Task: estimate the DD-r2SCAN result for B_Si in sinoite (Si2N2O) (N↑ − N↓ equivalent to 2 μB at q = +1 and 1 μB at q = 0).
Answer: (+1/0) defect level above the top of the valence band 1.14 eV and donor ionization energy (+1/0) 6.90 eV

Q: What does HSE give for O on C's site next to Sn on C's site in C (Fd-3m) (in its lowest form at each charge)?
A: The acceptor ionization energy (0/−1) is 3.57 eV, the ∂(ε(0/-1) − E_VBM)/∂P is 9 meV/GPa and the d(E_C − E_T)/dp, 0/-1 level is -4 meV/GPa.

Task: estimate the DD-RSH-CAM result for Bi on S's site in Ge4Se3S (P-1) (an ordered alloy) (remark: may be too deep; spin-orbit coupling matters here, and is left out; this method missed its lab check).
Answer: acceptor ionization energy (0/−1) 0.48 eV and (0/−1) defect level below the bottom of the conduction band 0.93 eV

Q: What does DD-r2SCAN give for Ga on P's site in zinc-blende GaP (F-43m) (in its lowest form at each charge) (remark: the spin is unsure; not checked against measurements)?
A: The acceptor ionization energy (0/−1) is 0.85 eV, the ∂(ε(0/-1) − E_VBM)/∂P is -2 meV/GPa and the d(E_C − E_T)/dp, 0/-1 level is -16 meV/GPa.